Simulation summary

clean (-111) face of HfO2 in the monoclinic phase, surface O atom (bonded to 2 Hf, and to S of the adsorbate; 0.2 Å above the adsorbate-free surface's top heavy atom) beside reacted SOCl2 (split into ClOS (on Hf and O) and Cl (on Hf)), adsorption density 0.76 nm⁻²; r²SCAN on r²SCAN+rVV10 geometries (remark: other products may be lower); ground-state Bader charge of O -1.34 e; QTAIM charge of O in the presence of the core hole, including the hole's charge -0.81 e
α-cristobalite SiO2(101) with 4.9 single silanols per nm², N atom (in a molecule with no bond to the surface; bonded to 2 C and Si; accepting an H bond from O) of intact adsorbed SiH3(NEt2), coverage 0.61 per nm²; HSE06 ΔSCF on r²SCAN+rVV10 geometries (remark: its lab check passed, but had no case like this); N 1s core-level binding energy (CLBE, from the surface's pre-adsorption vacuum level, aligned to one measured peak) 404.46 eV